DFT results

We ran DD-PBE0 on HSE06 geometries on a C-site vacancy complexed with a C-site vacancy (V_C–V_C) in 4H-SiC [P6_3mc] (4H polytype, charge -1, spin 1/2, on the quasi-cubic site of C and the quasi-cubic site of C, about C1 symmetry, nucleus: C with 4 Si at 1.86 to 1.89 Å, 4.79 Å from the atom with the most spin) and found that its carbon-13 contact hyperfine coupling is 21.0 MHz, its b(¹³C) (where A∥ = a + 2b) is 2.59 MHz and its spin-up minus spin-down electron count in the atom's Voronoi cell is 0.030 electrons. When a C vacancy complexed with a C vacancy (V_C–V_C) in cubic diamond (C) (charge 0, spin 1, about C2 symmetry, nucleus: C with 3 C at 1.50 to 1.51 Å, 2.64 Å from the atom with the most spin, mean of 2 alike) is calculated with r²SCAN on HSE06 geometries (remark: the ground state is unsure; may be spin-contaminated; in a test radical the isotropic part was over 25% off the all-electron value), the carbon-13 contact hyperfine coupling is -52.7 MHz and the b(¹³C) (where A∥ = a + 2b) is -16.0 MHz.